Computed values

We ran DFT-HSE06 on potassium indium selenide (K₅InSe₄) [P2₁/c] and found that its calculated least direct gap is 2.58 eV.
We ran DFT-HSE06 on Ga₂Si₂O₇ [P2₁/c] and found that its calculated least direct gap is 5.84 eV, its calculated band gap with spin-orbit coupling is 5.81 eV, its density is 4.21 g/cm³ and its energy above competing phases is 41 meV/atom.
We ran DFT-HSE06 on CsNa3Ga4Sb16 [P21/m] and found that its calculated least direct gap is 0.81 eV.
We ran DFT-HSE06 on thallium gallium oxide (TlGaO₂) [Ima2] and found that its calculated least direct gap is 3.27 eV.